Computed values

Calculations on a Si dangling bond (backed by three Si) near the interface of HfSiO4 on Si(001) (0.6 Å into the Si from interface 1, the upper (001) face of Si against HfSiO4, total charge +1, reaction: Si-H + H in a bond of the channel → bare Si + H2) with HISS (remark: one path at one site in one model; the H2 is bound to the site; the reactants have a lower arrangement; the same calculation in HSE06 missed its lab check) yield a forward barrier of 0.92 eV and a reaction energy (final less initial state) of 0.35 eV.
Calculations on an O atom (bonded to 1 In and 2 Ga; 3.78 Å from the defect) at interstitial H (charge -1; as H on metal; nearest metals Ga at 1.7 Å, In at 1.9 Å, Ga at 2.8 Å, Ga at 3.0 Å and Ga at 3.0 Å) in amorphous In-Ga-Zn oxide (In:Ga:Zn = 2:3:1) with HSE06 on r²SCAN geometries (remark: such values missed their lab check; a learned potential made the glass; usually not the lowest form at this charge) yield a quadrupole coupling C_Q of ¹⁷O of 4.93 MHz.
With DD-r²SCAN, we obtain for the W–vacancy complex (W_In–V_Zn) in InGaZnO4 (space group P2/m) (with an ordered cation distribution, In sublattice site surrounded by 6 O at 2.19 Å on average, net spin moment 1 μB when the charge is +2 and 0 μB when it is +1) a transition level above valence band (+2/+1) of 1.07 eV and a transition level below conduction band (+2/+1) of 3.01 eV.
Calculations on wurtzite Zn0.67Mg0.33O with Ca on 16.7% of the cation sites (stress-free, one quasi-random Zn24Mg16Ca8O48 cell) with HSE06 hybrid DFT (remark: not checked against measurements) yield an electromechanical coupling kt² of 19.8 %.
Calculations on a single Pd adatom at a close-packed step of Pd(100) with transition-state theory on r²SCAN+rVV10 with PBEsol's prefactor (remark: this method missed its lab check on barriers; the slab's magnetism may be an artefact) yield a rate per path of descending the step by a hop (25 °C) of 1e-07 s⁻¹, a rate per path of descending the step by a hop (100 °C) of 0.00084 s⁻¹, a rate per path of descending the step by a hop (250 °C) of 24 s⁻¹ and a rate per path of descending the step by a hop (400 °C) of 7200 s⁻¹.
Calculations on an In atom (bonded to 6 O; 3.67 Å from the defect) at an O vacancy holding one H (charge +1; as H on metal; the missing O was bonded to 1 In and 3 Zn; nearest metals Zn at 1.7 Å, In at 1.9 Å, Zn at 2.2 Å, Zn at 2.7 Å and In at 3.3 Å) in amorphous oxide of In and Zn in the atomic ratio 1:2 with LAK on r²SCAN geometries (remark: such values missed their lab check, which had only other elements; a learned potential made the glass; the sign means little, as η is near 1) yield a quadrupole coupling C_Q of ¹¹⁵In of 105 MHz.
With PBEsol ΔSCF on HSE06 geometries, we obtain for an O atom (bonded to 1 H at 0.96 Å and 3 Hf at 2.12 to 2.73 Å; bonded to the added H; 1.6 Å into the amorphous HfO2 from the interface) at interstitial H (charge +1; 0.7 Å into the amorphous HfO2 from the interface) in a stack of amorphous HfO2 on amorphous In3GaZn2O8 (remark: atoms' shifts narrowly missed their lab check; one small model of the interface) a core-level O 1s binding-energy shift (relative to the mean line inside the amorphous HfO2 without the defect) of 2.13 eV, an initial-state part of the O 1s shift (relative to the mean line inside the amorphous HfO2 without the defect) of 1.39 eV and a final-state (screening) part of the O 1s shift (relative to the mean line inside the amorphous HfO2 without the defect) of 0.74 eV.
Calculations on Zr replacing Mg in MgO (space group Fm-3m) (spin-polarized, total moment 1 μB at charge state +1 and 2 μB at charge state 0) with HISS + one-dimensional multiphonon theory with HSE06 coupling (remark: the carrier changes its orbital on the way; from an extrapolated curve; other routes probably dominate; such values missed their lab check badly, and real capture can be far faster) yield a direct multiphonon capture cross-section at 300 K (electron capture at charge +1) of 1.6e-18 cm².
Calculations on thermal ALD of Rh on Rh(100) from [RhCl(CO)2]2, then O2 (doses: 10 Pa for 2 s then 100 Pa for 10 s, with 5 s purges) with a mean-field microkinetic model on RPBE//rev-vdW-DF2 (worse than guessing on published processes) (remark: this model missed its lab check; the model has no sink for the precursor's carbon, so any that stays limits growth; no sign that the precursor is stable; saturation is unsure, as dense layers rebuild the surface) yield a highest temperature of the ALD window (scanned from 50 to 400 °C) of 175 °C.
Calculations on randomly placed Hf vacancies in Hf2Si (space group I4/mcm) (defect-to-lattice-site ratio 6.2:100, corresponding to 9% of the hafnium positions) with DFT (PBEsol) (remark: not fully relaxed) yield a typical distance from Si to the nearest Si of 2.55 Å, a typical distance from Si to the nearest Hf of 2.72 Å and a typical distance from Hf to the nearest Hf of 2.91 Å.
Calculations on a Cl atom (in Cl4W; bonded to W, and to Ru of the surface) of reacted WCl6 (split into Cl4W (on O and Ru) and 2 × Cl (on Ru)) on Ru(0001), with a quarter layer of O in hcp hollows (2×2) (coverage 0.99 per nm²) with r²SCAN ΔSCF on r²SCAN+rVV10 geometries (remark: its lab check passed, but had no case like this; other products may be lower) yield a core-level Cl 2p3/2 binding energy (from the Fermi level, calibrated to one measured line) of 199.06 eV.
Calculations on PtF6 on Si-terminated PtSi(011) (cell axes b < a < c) pre-covered with 5.7 Cl/nm² (lateral cell area: 1.58 nm²) with RPBE//rev-vdW-DF2 (remark: the same calculation in rev-vdW-DF2 missed its lab check on clean surfaces; the surface itself rearranges; the layer rearranges into a higher form than its reference, and a lower one may exist; an adsorbed state may be short-lived) yield an adsorption energy (negative if bound) of -2.75 eV.
Calculations on the etch step (*N)Si(OH)3 + H2O(g) → *NH + Si(OH)4(g) (H2O breaking the last Si-N back bond, with a neighbouring group of the surface as the proton's relay; once the site has reacted with 2 H2O) on a-Si3N4 (NH2 areal density = 4.3 nm⁻², NH areal density = 4.3 nm⁻²) (at the Si atom initially coordinated to three O at 1.62, 1.64 and 1.64 Å and one N at 1.75 Å, breaking the 1.75 Å bond, 1.16 nm² supercell) with transition-state theory on rev-vdW-DF2//r²SCAN+rVV10 (remark: r2SCAN+rVV10 missed its lab check on barriers; its edge-sharing tetrahedra may be unusually reactive; one patch of a glass that a learned potential made; one site of one small amorphous model; the surface is metastable, as it has a lower form) yield a log10 of the rate of crossing the barrier in s⁻¹ (from the gas at 1 Torr, per free site, 25 °C) of -9.0, a log10 of the rate of crossing the barrier in s⁻¹ (from the gas at 1 Torr, per free site, 250 °C) of -3.7, a log10 of the rate of crossing the barrier in s⁻¹ (from the gas at 1 Torr, per free site, 600 °C) of -0.8, a log10 of the rate constant of crossing the barrier in s⁻¹ (from the adsorbed state, 25 °C) of -6.9, a log10 of the rate constant of crossing the barrier in s⁻¹ (from the adsorbed state, 250 °C) of 1.8 and a log10 of the rate constant of crossing the barrier in s⁻¹ (from the adsorbed state, 600 °C) of 6.5.
Calculations on orthorhombic antipolar HfO2 (space group No. 61, Pbca) containing lanthanum on 6.25% of its cation sites and charge-balancing oxygen vacancies on 1.56% of its O sites (+1% biaxial strain relative to the polar phase's (111) plane, lowest-energy orientation for this phase, one Hf30La2O63 SQS cell) with r2SCAN meta-GGA (remark: not checked against measurements) yield a shortest edge of the pseudocubic cell of 5.063 Å, a middle edge of the pseudocubic cell of 5.122 Å and a longest edge of the pseudocubic cell of 5.283 Å.
With HSE06 ΔSCF on r²SCAN geometries, we obtain for a zinc divacancy (V_Zn–V_Zn) in zinc-blende ZnSe (charge -2, atom: Zn with 3 Se at 2.37 to 2.40 Å, 4.3 Å from the defect) (remark: such values missed their lab check, which had only other elements) a core-level Zn 2p binding-energy shift (relative to the perfect crystal) of 0.21 eV.
With binary-encounter-Bethe (BEB) theory on G0W0 levels//ωB97X-D3(BJ), we obtain for gaseous MnCp(C2H4)(CO)2 (name: dicarbonyl(cyclopentadienyl)(ethylene)manganese) (remark: not checked against measurements) a total electron-impact ionization cross section at 50 eV of 25.7 Å², a total electron-impact ionization cross section at 70 eV of 27.8 Å², a total electron-impact ionization cross section at 100 eV of 27.6 Å², a total electron-impact ionization cross section at 200 eV of 22.8 Å², a total electron-impact ionization cross section at 500 eV of 13.9 Å² and a total electron-impact ionization cross section at 1000 eV of 8.54 Å².
Calculations on the Si-N hydrolysis step in acidic wet etching of SiCN (modeled by the SiF3-N(CH3)2 cluster) with aqueous H3O⁺ (extra explicit waters: 3, etchant: 1 M, mechanism: associative) with ωB97M-V/SMD//B3LYP-D4 (remark: this method missed its lab check) yield a Gibbs energy of the reactant complex relative to the separated reactants (25 °C) of 39.6 kJ/mol, a Gibbs energy of the first transition state relative to the separated reactants (Si-O forms and H transfer, 25 °C) of 46.7 kJ/mol, a Gibbs energy of the intermediate relative to the separated reactants (adduct, 25 °C) of -36.4 kJ/mol, a Gibbs energy of the second transition state relative to the separated reactants (Si-N breaks and H transfer, 25 °C) of 13.2 kJ/mol and a Gibbs energy of the product complex relative to the separated reactants (25 °C) of -86.8 kJ/mol.
With harmonic transition-state theory on RPBE//rev-vdW-DF2, we obtain for CH3NC(CH3)N* dissociation into CH3CNCH3* + N* on ScSi(010) (Sc/Si termination, c < a < b setting) a log10 of the backward rate constant in s⁻¹ (300 °C, per site at unit coverages) of 6.2.
With DFT (PBEsol), we obtain for adsorbed atomic O on the (111) surface of Ir (space group Fm-3m) (unreconstructed vicinal (332) surface, close-packed B-type steps (triangular microfacet), terrace width 12.5 Å, one O atom per 8.1 Å of step length) (remark: the same calculation in r2SCAN+rVV10 missed its lab check) a binding energy to the step (from its best terrace site to its best step site, positive if it gathers at steps) of 0.67 eV, a change in the step energy per length (on moving the O from the terrace to the step) of -83 meV/Å, a log10 of the ratio of its best step site's occupancy to its best terrace site's (dilute Boltzmann estimate at 25 °C) of 11.4, a log10 of the ratio of its best step site's occupancy to its best terrace site's (dilute Boltzmann estimate at 200 °C) of 7.2 and a log10 of the ratio of its best step site's occupancy to its best terrace site's (dilute Boltzmann estimate at 400 °C) of 5.0.
Calculations on the Ag–vacancy complex (Ag_Zn–V_Zn) in wurtzite ZnO (space group P6_3mc) (spin-polarized, total moment 1 μB at charge state 0 and 0 μB at charge state -1) with HISS + one-dimensional multiphonon theory with HSE06 coupling (remark: a lower electronic state was found; such values missed their lab check badly, and real capture can be far faster) yield a direct multiphonon capture cross-section at 300 K (electron capture at charge 0) of 1.8e-19 cm².
Calculations on Sc on Y's site in cubic Y2O3 (space group Ia-3) (on the Y site with 6 O neighbours at a mean 2.28 Å, net spin 0 μB at charge 0 and 1 μB at charge -1) with DD-r²SCAN (remark: the host also self-traps holes; such values missed their lab check) yield an emission width at 0 K (hole capture at charge -1) of 0.58 eV.
With DFT (PBEsol), we obtain for antisite disorder in RuAl (space group Pm-3m) (long-range order parameter S = 0.91 (S = 1 fully ordered, S = 0 fully random), ferromagnetic starting moments) a density of 7.99 g/cm³ and a volume change from the perfect crystal with as many sites (uncertain by 0.5 points or more) of 0.8 %.
Calculations on the gas-phase protolysis WHCp2Cl + HCl → WCp2Cl2 + H2 with ωB97M-V//ωB97X-D3(BJ) (remark: this method missed its lab check on transition metals' reaction enthalpies) yield a reaction enthalpy at 298 K of -41.8 kJ/mol, a Gibbs energy of reaction at 100 °C and 1 bar of -29.1 kJ/mol, a Gibbs energy of reaction at 200 °C and 1 bar of -26.0 kJ/mol, a Gibbs energy of reaction at 300 °C and 1 bar of -23.1 kJ/mol and a Gibbs energy of reaction at 400 °C and 1 bar of -20.3 kJ/mol.
Calculations on N on Si's site at the C core of the 30° Shockley partial in SiC (space group F-43m) (Burgers vector 1/6⟨112⟩, line along ⟨110⟩, glide plane (111), core structure: glide set, with its core atoms paired along the line, one defect per 12.3 Å of line) with r2SCAN meta-GGA (remark: this method missed its lab check in Si) yield a binding energy to the dislocation (positive if they attract, Fermi level 0.49 eV above the valence band) of 0.95 eV and a binding energy to the dislocation (positive if they attract, Fermi level 1.72 eV above the valence band) of 1.82 eV.
Calculations on gaseous Mo(CO)5(thf)⁺ (doublet, cation of: pentacarbonyl(tetrahydrofuran)molybdenum) with ωB97X-D3(BJ) yield a zero-point energy of 4.382 eV.
With r²SCAN+rVV10, we obtain for a loss peak (mostly the O-H stretch of hydrogen-bonded OH bonded to Si) in the infrared difference spectrum (after less before, reacting groups only, field normal to the surface, 20 cm-1 line width) of the step O-H* + SiMe3(NMe2) → O-SiMe3* + HNMe2 on α-quartz SiO2(0001) covered with geminal silanols at a density of 9.7 nm⁻² (A_cell = 1.4 nm²) (remark: such values missed their lab check in r2SCAN+rVV10; the product may have lower forms) a harmonic wavenumber of 3420 cm-1.
With PBE0-D3(BJ)//ωB97X-D3(BJ), we obtain for a ligand-exchange intermediate for Ir(CH3)3F3(g) + Al(CH3)3(g) → Ir(CH3)4F2(g) + Al(CH3)2F(g) (doublet, whose only reacting bonds are the old Al-C and the new Al-F, off the path) (remark: not checked against measurements; strong spin-orbit coupling is left out) an enthalpy at 298 K relative to the separated reactants of -187.1 kJ/mol.
Calculations on the reaction TiCpCl3* → TiCpCl2* + Cl* on Si-terminated C54-TiSi2(111) precovered with 8.8 Si per nm² (lateral cell area: 1.36 nm²) with RPBE//rev-vdW-DF2 yield an energy of the transition state relative to the gas-phase reactant of 1.05 eV and an energy of the transition state less that on the clean surface, both relative to the gas of -0.38 eV.
Calculations on Ir interstitial in a-Sc2O3 (total charge 0, sample mean over the set of cells) with PBEsol on r²SCAN geometries (remark: not checked against measurements; a learned potential made the glass) yield a barrier to migrate 10 Å from its lowest site of 1.99 eV.
With DFT-LDA, we obtain for a bilayer of boron phosphide on MoSSe (Se-Mo-S from the bottom) midway between AbA Ba and AbA Cb stacking (anion positions in capital letters, lowest plane first, strained to remove the lattice mismatch) (remark: not checked against measurements) an energy relative to AbA Ba stacking of -4.86 meV per unit cell, an interlayer spacing between the facing atomic planes of 3.311 Å and an electrostatic potential step (vacuum above minus below) of -495.5 mV.
Calculations on a bilayer of PtSSe (Se-Pt-S from the bottom) on H-MoTe2 in AbA CaB stacking (anion positions in capital letters, lowest plane first, strained to remove the lattice mismatch) with DFT-LDA (remark: not checked against measurements) yield an energy relative to AbA BcA stacking of 4.27 meV per unit cell, an interlayer spacing between the facing atomic planes of 3.093 Å, an electrostatic potential step (vacuum above minus below) of -762.8 mV, an interlayer shear mode of rigid layers of 18.1 cm-1 and an interlayer breathing mode of rigid layers of 26.8 cm-1.
With r²SCAN on r²SCAN+rVV10 geometries, we obtain for the reaction C-C + HBr → C-Br + H-C of one molecule with one C-C bond in hydrogenated amorphous carbon (a-C:H) with 36% H (modelled as C96H54) (mean over 2 typical bonds) (remark: the same calculation in r2SCAN+rVV10 missed its lab check on reaction energies; the glass is a bond-switching model; many such bonds gave no path; at some sites the product is barely a minimum) a reaction energy (from the free gas and the empty glass, negative if favourable) of 2.39 eV.